Calculated properties

Within r2SCAN+rVV10, ordered Hg$_{0.5}$Cd$_{0.5}$Te (Cm) is found to have a volume of 34.7 Å³/atom.